Simulation summary

Compound	Case	Functional	Remark	Local s spin magnetization inside the PAW sphere [electrons]	p contribution to the atom's net spin in its projector augmented-wave (PAW) sphere [electrons]	d spin density integrated over the atom's PAW sphere [electrons]
amorphous InGaZnO4	In atom (neighbours O at 2.07, 2.12, 2.13, 2.16 and 2.18 Å; nearest metal Zn at 3.19 Å; 4.91 Å from the defect) at an O vacancy holding one H (charge 0; as H on metal; the missing O was bonded to 2 In and 1 Zn; nearest metals In at 2.0 Å, In at 2.0 Å, Zn at 2.2 Å, Ga at 2.9 Å and Ga at 3.0 Å)	LAK on r²SCAN geometries	a learned potential made the glass; it may ionize in a larger cell; this form is never the stable one in HSE06	0.002	0.001	0.000